Calculated properties

[ωB97X-D3(BJ)] product complex of the gas-phase silylation Cu(dmap)2 + SiH4 → Cu(SiH3)(dmap) + Hdmap, doublet; Hdmap: 1-dimethylamino-2-propanol, dmap: 1-dimethylamino-2-propoxide: r(Cu–N) of the scissile bond = 2.17 Å, Mayer bond order of the reaction's scissile Cu–N bond = 0.37, r(H–Si) of the scissile bond = 2.79 Å, Mayer bond order of the reaction's scissile H–Si bond = 0.04, Cu–Si separation for the bond created by the reaction = 2.35 Å, Mayer bond order (MBO) of the Cu–Si bond created during the reaction = 0.90
[ωB97X-D3(BJ)] gaseous Cu(NEtMe), name: (ethylmethylamido)copper: r(Cu-N) = 1.833 Å
[ωB97X-D3(BJ)] reactant complex of the gas-phase protolysis Cu(iPr-amd) + HI → CuI + HiPr-amd, singlet; HiPr-amd: N,N'-diisopropylacetamidine, iPr-amd: N,N'-diisopropylacetamidinate: r(Cu–N) of the scissile bond = 1.96 Å, Mayer bond order of the reaction's scissile Cu–N bond = 1.09, r(H–I) of the scissile bond = 1.88 Å, Mayer bond order of the reaction's scissile H–I bond = 0.37, Cu–I separation for the bond created by the reaction = 2.45 Å, Mayer bond order (MBO) of the Cu–I bond created during the reaction = 0.80
[ωB97X-D3(BJ)] gaseous Cu(N2)⁺, singlet, cation of: (dinitrogen)copper: center-to-ligand Cu-N separation = 1.964 Å